Computed values

amorphous In-Ga-Zn oxide (In:Ga:Zn = 1:3:2), O atom (bonded to 1 In, 1 Ga and 1 Zn at 1.86 to 2.14 Å), defect-free, quenched sample 5
functional: LAK on r²SCAN geometries
remark: such values missed their lab check; a learned potential made the glass
quadrupole coupling C_Q of ¹⁷O: 5.06 MHz

molybdenum (Mo) in Im-3m, freestanding 1.34 nm (110) film, thickness 6 ML, temperature 300 K, current direction [1-1-1], resolved by atomic-sphere weights
functional: r2SCAN
share of the ballistic conductance (layer 1 from the top): 23.9 %
share of the ballistic conductance (layer 2 from the top): 12.4 %
share of the ballistic conductance (layer 3 from the top): 13.7 %

bcc niobium metal, (111)-oriented single crystal, current in the (111) plane at 90° to [10-1], completely diffuse boundary scattering at the surfaces
functional: r²SCAN + a Boltzmann size-effect model
remark: not checked against measurements; the phonons aren't converged
square-wire resistivity at 295 K (5 nm wide): 27.1 μΩ cm
square-wire resistivity at 295 K (10 nm wide): 23.2 μΩ cm
square-wire resistivity at 295 K (20 nm wide): 21.3 μΩ cm

interstitial H near the interface of SiO2 on the polar faces of GaN, 3.6 Å into the amorphous SiO2 from interface 2, the N face, (000-1), of GaN against SiO2, bonded to 1 O at charge +1, bonded to 1 Ga at charge -1, Fermi level at the VBM of GaN, against H2 molecules
functional: r2SCAN
remark: one site in one model; includes a wider rearrangement of the stack; not checked against measurements
formation energy (charge -1): 2.73 eV

a-SiO2 surface at a coverage of 4.1 F nm⁻², etch step (*O)2SiF2 + CF2(g) → (*O)SiF2-CF2-*O (CF2 inserting into the Si-O back bond), initial bond lengths of one Si at the site: Si–F 1.56, 1.58 Å and Si–O 1.60, 1.61 Å, 1.61 Å bond cleaved, 1.45 nm² cell
functional: r²SCAN+rVV10
remark: one patch of a glass that a learned potential made; one site of one small amorphous model; the surface is metastable, as it has a lower form
zero-point correction to the activation barrier (from the adsorbed state): 0.03 eV
zero-point correction to the transition-state energy (relative to the separated reactants): 0.06 eV
zero-point correction to the adsorption energy before reaction: 0.04 eV
zero-point correction to the reaction energy (from the separated reactants to the product): 0.11 eV

a-TiO2 (4.1 OH/nm²), reaction O-H* + MoO2Cl2 → O-MoO2Cl* + HCl at a full inhibitor layer of butylphosphonic acid (bound by BuPO3H2 + OH* → PC4H10O3* + H2O; 3.4 per nm²), less one molecule per cell,, 1.46 nm² slab cell, gas phase at 10 Pa
functional: transition-state theory on ωB97M-V//r²SCAN+rVV10
remark: not checked against measurements; a lower path may exist; an unconfirmed saddle; one patch of a glass that a learned potential made; the reference layer relaxed to a lower form; with estimated vibrations
Arrhenius activation energy of the reaction from the adsorbed state (400 °C): 1.43 eV
log10 of the rate constant of the reaction from the adsorbed state in s⁻¹ (400 °C): 2.6
log10 of the reaction probability per collision (400 °C): -10.5

P42/nmc tetragonal Hf0.5Zr0.5O2, Sc on 6.25% of cation sites, compensating O vacancies on 1.56% of O sites, epitaxial constraint: polar phase (111), biaxial strain 0%, orientation of lowest energy for this phase, 1 SQS, Hf15Zr15Sc2O63
functional: r²SCAN+rVV10
remark: this method missed its lab check
energy relative to the polar Pca21 film: 34.4 meV per formula unit

substitutional Ti at the In site with added H near the interface between amorphous Al2O3 and bixbyite In2O3(001), 3.7 Å away from interface 1, within the bixbyite In2O3
functional: r2SCAN
remark: one site in one model; not checked against measurements
binding energy (positive if bound) relative to interstitial H 7.3 Å into the bixbyite In2O3 (Fermi level at the VBM of bixbyite In2O3): -0.43 eV
binding energy (positive if bound) relative to interstitial H 7.3 Å into the bixbyite In2O3 (Fermi level at mid-gap of bixbyite In2O3): -0.43 eV
binding energy (positive if bound) relative to interstitial H 7.3 Å into the bixbyite In2O3 (Fermi level at the CBM of bixbyite In2O3): -0.43 eV

a shorted capacitor of wurtzite Al0.67Sc0.33N (0001) between Ta-ended TaC(111) electrodes, 8 cation planes thick, ordered alloy with zigzag chains of the rarer cation, rock-salt TaC strained to fit the film, abrupt single-domain model
functional: HSE06 band edges on the r²SCAN+rVV10 line-up
remark: this method missed its lab check; carriers spilled into the film in r2SCAN+rVV10, so barriers and fields reflect a pinned band edge, not the interface
electron barrier (interface that the polarization points away from): 1.22 eV
electron barrier (interface that the polarization points toward): -0.02 eV
hole barrier (interface that the polarization points away from): 2.61 eV
hole barrier (interface that the polarization points toward): 3.85 eV

Si (Fd-3m) with Ga on 3.12% of the Si sites (1.5×10²¹ cm⁻³), periodic array of neutral dopants, at the undoped r2SCAN lattice, no spin-orbit coupling
functional: HSE06 on r²SCAN geometries
remark: not checked against measurements
Fermi level below the valence band edge: 0.365 eV
Fermi level below the conduction band edge: 1.379 eV

CaHg2 in P6/mmm, cell and coordinates from the r²SCAN meta-GGA
functional: PBEsol + Boltzmann transport with a constant relaxation time
remark: the same calculation in r2SCAN missed its lab check on Hall coefficients for a constant mean free path
ordinary weak-field Hall coefficient at 295 K (negative if electron-like) (field along a): 1.23 ×10⁻¹⁰ m³/C
ordinary weak-field Hall coefficient at 295 K (negative if electron-like) (field along c): 14.2 ×10⁻¹⁰ m³/C
ordinary weak-field Hall coefficient at 295 K (negative if electron-like) (averaged over directions): 5.54 ×10⁻¹⁰ m³/C

gas-phase reaction HfCp2(NH2)2 → HfCp2(NH2) + NH2
functional: PBE0-D3(BJ)
Hf-N distance to the leaving ligand in the reactant: 2.066 Å
total Wiberg-Mayer bond order to the leaving ligand: 0.98
relaxed force constant of the bond that breaks: 263 N/m
Bader charge on the leaving ligand in the reactant: -0.63 e
electronic dissociation energy to unrelaxed fragments: 407 kJ/mol

ZB indium(III) phosphide, vacancy on the indium sublattice (VIn), charge 0, spin 1/2, about Cs symmetry, nucleus: P with 4 In at 2.54 to 2.62 Å, 6.15 Å from the atom with the most spin, mean of 2 alike
functional: r²SCAN on HSE06 geometries
remark: a lower, rearranged state exists; the state is in doubt; the isotropic part lacks core polarization
isotropic ³¹P hyperfine coupling a: 154 MHz
axial ³¹P hyperfine coupling b (A∥ = a + 2b): 9.17 MHz

surface reaction SiCl2F2* → SiClF2* + Cl* on the Si-terminated IrSi(011) surface (axes b < a < c)
functional: RPBE//rev-vdW-DF2
remark: the reactant is unbound in this method, so this means little
activation barrier from the adsorbed reactant: 0.98 eV

amorphous In-Ga-Zn oxide (In:Ga:Zn = 5:1:3), O atom (bonded to 2 In and 1 Ga; 2.76 Å from the defect) at interstitial H (charge +1; as a hydroxyl; nearest metals Zn at 2.2 Å, Ga at 2.5 Å, In at 2.7 Å, In at 2.7 Å and In at 2.7 Å)
functional: r2SCAN
remark: not checked against measurements; a learned potential made the glass; the structure isn't a minimum in HSE06; without the cell's charged background, about 0.2 eV higher per unit of positive charge; with the core hole its sign may differ
initial-state O 1s binding-energy shift (relative to its element's mean in the defect-free film): 0.27 eV
initial-state O 1s binding-energy shift (relative to the same atom without the defect): 0.06 eV

Y/Ta co-doped tetragonal HfO2 (P42/nmc) with 3.12% Y and 3.12% Ta on the cation sites, cell and ions relaxed to zero stress, single Hf30YTaO64 SQS cell
functional: r²SCAN+rVV10
remark: not checked against measurements; the cell is held, and may deform if free
mean optical permittivity: 4.76

hydroxyl-terminated alpha-Al2O3 (0001) (15.3 bridging OH per nm²) at a HF coverage of 5.8 per nm², A = 1.37 nm² per surface cell
functional: RPBE//r²SCAN+rVV10
remark: a rebuilt layer, which a real surface needn't reach
shift of the vacuum level from the unmodified surface (against the potential deep in the slab): 1.37 eV

bare AlAs(110) surface, reaction Si (adatom) + Al (top layer) → Si (top layer) + Al (adatom) (incorporation of an adatom), lateral cell area of 1.36 nm²
functional: r²SCAN+rVV10
mean length of the Si atom's bonds to the host (as an adatom): 2.48 Å
mean length of the Si atom's bonds to the host (in the top layer): 2.45 Å

vacancy-compensated Mg-doped ZrO2 in the antipolar Pbca structure, 3.12% Mg on cation sites, 1.56% V_O on O sites, epitaxial constraint: polar phase (001), biaxial strain +2%, orientation of lowest energy for this phase, 1 SQS, Zr31MgO63
functional: LDA
remark: not checked against measurements
energy relative to the polar Pca21 film: -21.2 meV per formula unit

L12 Al3Li(111) roughened by 0.5 monolayer of its own atoms on random lattice sites, mean of 2 samples, 111 Å² surface cell
functional: r2SCAN
remark: not checked against measurements
fraction of reflected electrons that keep their in-plane wavevector: 0.45
fraction of electrons reflected into another band: 0.50

the reaction Si3H8* → SiH3SiHSiH3* + H* on Si-terminated tetragonal MoSi2(112)
functional: harmonic transition-state theory on r²SCAN+rVV10//rev-vdW-DF2
remark: the same calculation in rev-vdW-DF2 missed its lab check on barriers
log10 of the forward rate constant in s⁻¹ (200 °C): 9.1
log10 of the forward rate constant in s⁻¹ (300 °C): 9.6
log10 of the forward rate constant in s⁻¹ (400 °C): 10.0
log10 of the backward rate constant in s⁻¹ (300 °C, per site at unit coverages): -2.0
log10 of the reaction probability per collision from the gas (300 °C): -2.5

aqueous oxidation of the Si-Si bond of SiH(SiH3)2-SiH3 (a cluster model of silicon) by peracetic acid with HF, 3 additional explicit water molecules, 1 M preassociated etchant, single-step oxidation
functional: PBE0-D3(BJ)/SMD//B3LYP-D4
remark: this method missed its lab check
Gibbs energy barrier at 25 °C (largest rise from the reactants or any minimum reached first): 108.1 kJ/mol
log10 of the Eyring rate per bond in s⁻¹ (25 °C, 1 mol/L of preassociated etchant): -6.1

clean W(110) surface, MoCl5 adsorbed on a full inhibitor layer of 3-hexyne (bound by hexyne → C6H9* + ½ H2; 3.4 per nm²), slab cell with a surface area of 1.48 nm²
functional: transition-state theory on rev-vdW-DF2//r²SCAN+rVV10
remark: not checked against measurements; each molecule is taken to wait as the bound ion; the adsorbed precursor is ionized, so this holds only at about one per cell; with estimated vibrations
Arrhenius activation energy of molecular desorption (400 °C): 1.09 eV
log10 of the rate constant of molecular desorption in s⁻¹ (250 °C): 6.3
log10 of the rate constant of molecular desorption in s⁻¹ (400 °C): 8.7
log10 of the rate constant of molecular desorption in s⁻¹ (550 °C): 10.2

gas-phase reaction LaEt3 + H2O → LaEt2(OH) + C2H6
functional: r²SCAN-D4//PBE0-D3(BJ)
remark: not checked against measurements; the reactants first form a complex; the barrier from the reactants' complex may be much higher
activation enthalpy at 298 K (one step, from separated reactants): -68.0 kJ/mol